Q: What does PET-MAD-S 1.6 (machine-learned potential) give for LaSiZn (space group I4$_1$md, no. 109)?
A: The shear modulus (Hill average) is 35.00 GPa, the Young's modulus (Hill average) is 87.87 GPa, the elastic constant C11 is 104.3 GPa, the elastic constant C12 is 39.75 GPa, the elastic constant C13 is 32.70 GPa and the elastic constant C33 is 120.2 GPa.

Q: What does r²SCAN give for Co$_5$Si (space group P4/mmm, no. 123)?
A: The density of states within about 0.2 eV of the Fermi level is 0.561 states/eV per atom, the spin polarisation near the Fermi level is -47.21 % and the largest spin moment on one atom is 1.969 μB.

Q: What does optB88-vdW give for the (010) surface of VHf2NbC4 (space group C2/m) (4.7 Å film)?
A: The density of states within about 0.2 eV of the Fermi level is 0.542 states/eV per atom.

Task: estimate the LDA result for HgMgSeTe$_3$Zn$_2$ (space group Pm, no. 6) (remark: doubtful: it includes the strain energy of another functional's geometry).
Answer: energy of formation -0.50 eV/atom

Q: What does DD-r2SCANH give for Al at the Mn position (site 2 of 2) in α-MnMoO$_4$ (with 25% aluminum) (remark: not the ground state; doubtful)?
A: The theoretical widest gap near the Fermi level is 1.763 eV.

Q: What does LDA give for Mn$_2$W (space group P6$_3$/mmc, no. 194)?
A: The density of states within about 0.4 eV of the Fermi level is 1.274 states/eV per atom.

Task: estimate the LDA result for the (10$\bar{1}$0) face of NTi$_3$ (space group R$\bar{3}$c, no. 167) (5.9 Å thick) (remark: doubtful: it includes the strain energy of another functional's geometry).
Answer: surface energy 2.70 J/m2

Q: What does PBEsol+DMFT give for the (101) face of CrRu$_5$Si$_4$ (space group P4/mmm, no. 123) (8.5 Å thick) (remark: not the ground state)?
A: The largest lasting moment of a d shell in the paramagnet is 3.509 μB and the largest instantaneous moment of a d shell is 3.761 μB.